DFT results

Calculations on S on O's site in monoclinic ZrO2 [P21/c] (charge 0, on the O site with 3 Zr at 2.05 to 2.16 Å) with DFT (r2SCAN) yield a Bader charge of Zr (mean over 2 atoms 2.4 Å from the defect's centre) of 2.55 e, a Bader charge of Zr (one atom 2.6 Å from the defect's centre) of 2.59 e, a Bader charge of O (one atom 2.7 Å from the defect's centre, the lower in value of 2 sorts there) of -1.36 e, a Bader charge of O (one atom 2.7 Å from the defect's centre, the higher in value of 2 sorts there) of -1.29 e, a Bader charge of O (mean over 2 atoms 2.8 Å from the defect's centre) of -1.33 e and a Bader charge of O (one atom 2.9 Å from the defect's centre) of -1.30 e.